Simulation summary

Co [P63/mmc], in tension along [10-10], other stresses relaxed / PBEsol (remark: past the first instability in PBEsol) / total magnetic moment of the 2-atom cell at a tensile strain of 27.5% 3.42 μB / total magnetic moment of the 2-atom cell at a tensile strain of 30% 3.43 μB
Al1 Ni3 [#221], L12 structure, in shear on (111) along [1-10], other stresses relaxed / PBEsol / total magnetic moment per 4-atom cell at 16.2% shear strain 0.00 μB / total magnetic moment per 4-atom cell at 17.5% shear strain 0.00 μB / total magnetic moment per 4-atom cell at 19.2% shear strain 0.00 μB / total magnetic moment per 4-atom cell at 21% shear strain 0.00 μB